First-principles data

Q: What does DFT-r2SCAN give for CuAs2O6 (C2/m, no. 12)?
A: The elastic tensor component C11 is 335 GPa, the elastic tensor component C12 is 161 GPa, the elastic tensor component C13 is 64.5 GPa, the elastic tensor component C22 is 418 GPa, the elastic tensor component C23 is 78.5 GPa and the elastic tensor component C33 is 227 GPa.